DFT results

We ran OFR2 on intermetallic Ta5W2 (R-3m) and found that its DOS near EF (about ±0.4 eV) is 0.952 states/eV per atom.
We ran DFT-PBEsol on neutral interstitial nitrogen (N_i) in intermetallic Ta4W3Ru (Pmmm) (32-atom cell) and found that its DOS near EF (about ±0.4 eV) is 0.509 states/eV per atom.
When a neutral vacant lanthanum site (VLa) in lanthanum copper zinc silicide (La2CuZnSi2) (P-6m2) (24-atom cell) is calculated with hybrid DFT (HSE06), the DOS near EF (about ±0.4 eV) is 0.394 states/eV per atom.
We ran GFN1-xTB (tight binding) on TaW3S7Se (Pm) and found that its DOS near EF (about ±0.4 eV) is 0.392 states/eV per atom.
We ran rev-vdW-DF2 on arsenic at the germanium position (AsGe) in barium rhodium germanide (BaRh2Ge2) (I4/mmm) (10% As) and found that its DOS near EF (about ±0.4 eV) is 0.403 states/eV per atom.
We ran r²SCAN+rVV10 on copper at the manganese position (CuMn) in intermetallic Hf2MnRh (P4/mmm) (1 in 8) and found that its DOS near EF (about ±0.4 eV) is 0.418 states/eV per atom.
We ran vdW-DF3-opt2 on neutral interstitial hydrogen (H_i) in intermetallic ScIrAu2 (P4/mmm) (32-atom cell) and found that its DOS near EF (about ±0.4 eV) is 0.213 states/eV per atom.
When thallium at the aluminum position (TlAl) (12-fold site) in intermetallic ScMn4Al8 (C2/m) (1 in 16) is calculated with DFT (r2SCAN), the DOS near EF (about ±0.4 eV) is 0.590 states/eV per atom.
When aluminum at the indium position (AlIn) in magnesium indium nitride (Mg6In2N) (P4/mmm) (1 in 8) is calculated with DFT-PBEsol, the DOS near EF (about ±0.4 eV) is 0.324 states/eV per atom.
We ran DFT-PBEsol on a neutral vacant hafnium site (VHf) in hafnium nickel silicide (HfNi9Si2) (P4/mmm) (48-atom cell) and found that its DOS near EF (about ±0.4 eV) is 0.818 states/eV per atom.
We ran hybrid DFT (HSE06) on tin at the gallium position (SnGa) in barium gallium germanide (Ba3Ga2Ge2) (Immm) (1 in 10) and found that its DOS near EF (about ±0.4 eV) is 0.305 states/eV per atom.
When a neutral vacant nickel site (VNi) (4-fold site) in platinum nickel boride (Pt2Ni3B2) (C2/m) (35-atom cell) is calculated with r²SCAN+rVV10, the DOS near EF (about ±0.4 eV) is 0.546 states/eV per atom.
We ran hybrid DFT (HSE06) on zirconium at the titanium position (ZrTi) (7-fold site) in titanium telluride (Ti5Te4) (I4/m) (1 in 15) and found that its DOS near EF (about ±0.4 eV) is 0.607 states/eV per atom.
When lanthanum zirconium germanide (LaZrGe) (I4/mmm) is calculated with DFT-PBEsol, the DOS near EF (about ±0.4 eV) is 1.195 states/eV per atom.
When a neutral vacant indium site (VIn) in intermetallic MgIr2In (Fm-3m) (32-atom cell) is calculated with BEEF-vdW, the DOS near EF (about ±0.4 eV) is 0.641 states/eV per atom.
When intermetallic Co4Rh2Ni5 (P1) is calculated with hybrid DFT (HSE06), the DOS near EF (about ±0.4 eV) is 0.309 states/eV per atom, the spin polarization near the Fermi level is -30.57 % and the highest spin moment of any atom is 2.221 μB.